Calculated properties

compound & symmetry & system & theory & remark & result \\
\hline
ordered Sn0.5Ge0.5Se2 & P-3m1 & [0001], [1-100] shear strain component = +3% & RPBE+D3 & - & DOS within ~0.4 eV of E_F 0.248 states/eV per atom \\
Hf2ZrNbO8 & C222 & - & r2SCAN & - & DOS within ~0.4 eV of E_F 0.498 states/eV per atom \\
Li8VO6 & R-3 & - & LDA & doubtful & DOS within ~0.4 eV of E_F 0.245 states/eV per atom; DOS spin polarization near E_F 97.79 % \\
PtSSe & Cm & ordered Cm structure & LDA & - & DOS within ~0.4 eV of E_F 0.206 states/eV per atom \\
Cu7Al2Ga2 & P-6m2 & +3% [1-100] uniaxial strain & PBE & - & DOS within ~0.4 eV of E_F 0.229 states/eV per atom; energy difference ΔE with respect to the unstrained lattice 5.329 meV/atom; tension-positive uniaxial stress 3.833 GPa \\
InAuO & Cmme & - & PBEsol & - & DOS within ~0.4 eV of E_F 0.136 states/eV per atom; max. Γ phonon freq. (computed cell) 526.0 cm-1 \\
H2MnFeO4 & Pmc21 & under 2 GPa & r2SCAN & - & DOS within ~0.4 eV of E_F 0.231 states/eV per atom; DOS spin polarization near E_F -100 %; max. atomic spin moment m_s 3.983 Bohr magnetons \\
Pt5Se4 & P21/c & (001)-plane biaxial strain: -4.5%, cell clamped out of plane & r2SCAN & - & DOS within ~0.4 eV of E_F 0.265 states/eV per atom; energy difference ΔE with respect to the unstrained lattice 94.52 meV/atom; mean in-plane normal stress in the tension-positive convention -20.09 GPa \\
dicobalt germanide & Pnma & (010)-plane biaxial strain: +2%, cell clamped out of plane & PBEsol & - & DOS within ~0.4 eV of E_F 1.066 states/eV per atom; DOS spin polarization near E_F -29.80 %; max. atomic spin moment m_s 0.731 Bohr magnetons; mean in-plane normal stress in the tension-positive convention 8.200 GPa \\
CoGa3 & P42/mnm & - & PBE & - & DOS within ~0.4 eV of E_F 0.344 states/eV per atom \\
ordered Sn0.25Si0.25Ge0.5 & Cm & - & PBEsol & - & DOS within ~0.4 eV of E_F 0.088 states/eV per atom \\
PdRuOs4 & Cmme & using the PdRuFe4 cell parameters & r2SCAN & - & DOS within ~0.4 eV of E_F 1.244 states/eV per atom \\
WTiO4 & P-421m & (001) in-plane biaxial strain of +3% & PBEsol & doubtful: the average over energy may be far from the value at the Fermi level itself, and can even change the other way & DOS within ~0.4 eV of E_F 0.441 states/eV per atom \\
ScMn4Al8 & I4/mmm & - & r2SCAN & - & DOS within ~0.4 eV of E_F 0.566 states/eV per atom \\
ordered Ta0.5Nb0.5N & Pmm2 & (100) in-plane biaxial strain of +2.4% & PBE & - & DOS within ~0.4 eV of E_F 0.103 states/eV per atom; energy difference ΔE with respect to the unstrained lattice 27.71 meV/atom; mean in-plane normal stress in the tension-positive convention 16.38 GPa \\
W3GeO8 & Pmmm & - & r2SCAN & - & DOS within ~0.4 eV of E_F 0.378 states/eV per atom \\
ordered SnTe1.5S0.5 & Cm & (010) in-plane biaxial strain of +3% & rev-vdW-DF2 & - & DOS within ~0.4 eV of E_F 0.525 states/eV per atom; mean in-plane normal stress in the tension-positive convention 0.933 GPa \\
Cd3S2Te & C2/m & +2.25% shear strain between [010] and [100] & PBEsol & - & DOS within ~0.4 eV of E_F 0.151 states/eV per atom; energy difference ΔE with respect to the unstrained lattice 0.968 meV/atom; τ 0.617 GPa \\
Ge3As4 & Fd-3m & - & PBEsol & - & DOS within ~0.4 eV of E_F 0.565 states/eV per atom \\
Mo5B6 & Cmmm & - & r2SCAN+rVV10+SOC & - & DOS within ~0.4 eV of E_F 0.377 states/eV per atom \\
HfWTi2O8 & Pm & - & PBEsol & - & DOS within ~0.4 eV of E_F 0.471 states/eV per atom \\
ThReB4 & Cmmm & - & PBEsol & - & DOS within ~0.4 eV of E_F 0.283 states/eV per atom \\
Au5CuSn6 & P-3m1 & (0001) in-plane biaxial strain of +0.8% & r2SCAN & - & DOS within ~0.4 eV of E_F 0.321 states/eV per atom; energy difference ΔE with respect to the unstrained lattice 1.426 meV/atom; mean in-plane normal stress in the tension-positive convention 1.265 GPa \\
W6MoN7 & Cm & +1% [010] uniaxial strain & PBE & - & DOS within ~0.4 eV of E_F 0.533 states/eV per atom; energy difference ΔE with respect to the unstrained lattice 1.643 meV/atom; tension-positive uniaxial stress 5.072 GPa \\